Compound & Space group & Case & Method & Remark & ΔE$_{sub}$ [eV] \\
\hline
VPd5As & P4/mmm & Ag substituting for Pd (11-fold site), 1 in 20 & r²SCAN+D3(BJ)-ATM & doubtful: it includes the strain energy of another functional's geometry & 1.11 \\
AlAsSe$_3$ & No. 12 & I at the Se position (next to 2 Al and 1 As), 1 in 18 & r²SCAN+D3(BJ)-ATM & - & 0.73 \\
TiV5Pd2 & P-4m2 & Mo substituting for Ti, 1 in 4 & r²SCAN+SOC & - & 0.73 \\
AlPt$_3$ & No. 140 & Cu at the Al position, 1 in 8 & DFT (PBEsol) & - & 2.82 \\
D022 titanium trialuminide & - & In at the Ti position, 1 in 16 & vdW-DF3-opt1 & doubtful: it includes the strain energy of another functional's geometry & 2.82 \\
WMo7 & R-3m & Nb substituting for Mo (site 1 of 3), 1 in 28 & MS-B86bl & doubtful: it includes the strain energy of another functional's geometry & -0.41 \\
GaInSTe & No. 6 & Cl at the Te position (4-fold site), 1 in 8 & SCAN+rVV10 & doubtful: it includes the strain energy of another functional's geometry & -0.34 \\
AgPt$_9$V$_2$ & No. 123 & Ni at the Pt position (site 1 of 4), 1 in 18 & MACE-MPA-0 (machine-learned potential) & - & 0.24 \\
AgLaSb & No. 194 & Ge at the Sb position, 1 in 12 & r2SCAN meta-GGA & doubtful & 0.91 \\
SrP$_3$ & No. 12 & As at the P position (site 2 of 4), 1 in 24 & r2SCAN meta-GGA & - & 0.23 \\
Pd$_6$TaMg & No. 123 & Cu at the Mg position, 1 in 4 & MACE-MPA-0 (machine-learned potential) & - & 1.64 \\
6R-tantalum(IV) selenide & - & Mn at the Ta position (site 2 of 2), 1 in 8 & rMS-RPBEl & doubtful: it includes the strain energy of another functional's geometry & 1.17 \\
silver hexafluorotantalate & No. 132 & Br at the F position (site 1 of 2), 1 in 24 & SCAN & doubtful: it includes the strain energy of another functional's geometry & 2.75 \\
Sn$_3$Ca$_2$O$_8$ & No. 12 & Ta at the Sn position (site 1 of 2), 1 in 6 & HSE06 hybrid DFT & - & -2.41 \\
1T-TiS2 & P-3m1 & Ag substituting for Ti, 1 in 9 & r²SCAN+rVV10 & - & 6.37 \\
BiYO$_2$I$_2$ & - & Te at the I position (next to 1 Bi, 4 I, 4 O and 4 Y) in a sheet, 1 in 8 & r2SCAN meta-GGA & - & 2.22 \\
Rh$_2$IrW & No. 38 & Nb at the W position (site 2 of 2), 1 in 8 & r2SCAN meta-GGA & - & -1.28 \\
Si8C5Ge3 & Cm & As substituting for Ge (site 1 of 3), 1 in 6 & PET-MAD-S 1.6 (machine-learned potential) & - & -0.19 \\
Zn$_2$STe & No. 160 & P at the S position (site 1 of 2), 1 in 8 & DFT (PBEsol) & - & 1.45 \\
zinc-blende AlAs & F-43m & Ni substituting for Al, 1 in 16 & MACE-MPA-0 (machine-learned potential) & - & 1.57 \\
SnSi3CGe3 & Pmm2 & N substituting for C, 1 in 4 & r2SCAN meta-GGA & - & -1.52 \\
CoLa$_2$CaO$_6$ & No. 148 & Zr at the La position, 1 in 8 & DFT (PBEsol) & - & -0.40 \\
Co$_3$Fe$_5$B$_4$ & No. 8 & Mn at the Fe position (site 4 of 5), 1 in 15 & DFT (PBEsol) & - & -0.07 \\
palmierite-type barium orthovanadate & - & As at the O position (5-fold site), 1 in 16 & AM05 & doubtful: it includes the strain energy of another functional's geometry & 6.86 \\
Sc3NiZn2 & C2/m & Fe substituting for Ni, 1 in 4 & r2SCAN meta-GGA & - & 1.22 \\
AlGa$_2$La$_4$ & No. 166 & Tl at the Ga position, 1 in 8 & PET-OMAD-S (machine-learned potential) & - & 0.18 \\
Mg3HgZn2S6 & Cm & Au substituting for Mg (site 2 of 3), 1 in 9 & SevenNet-l3i5 (machine-learned potential) & - & 3.31 \\
In$_3$RhCa$_2$ & No. 166 & Ti at the Ca position, 1 in 8 & MACE-MPA-0 (machine-learned potential) & - & 1.57 \\
D022 niobium trialuminide & - & Hg at the Al position (site 2 of 2), 1 in 27 & PET-OMat-S (machine-learned potential) & - & 1.24 \\
HgIn$_4$SeTe$_2$ & No. 10 & Ga at the Hg position, 1 in 4 & HSE06 hybrid DFT & - & 0.16 \\
NiCu6Al & P4/mmm & Pt substituting for Cu (next to 2 Al, 8 Cu and 2 Ni), 1 in 24 & SG4 & doubtful: it includes the strain energy of another functional's geometry & -0.81 \\
Al$_4$NiPt$_4$Ru$_3$ & No. 8 & Cu at the Pt position (next to 3 Al and 5 Ru), 1 in 12 & r²SCAN+SOC & doubtful: it includes the strain energy of another functional's geometry & 1.29 \\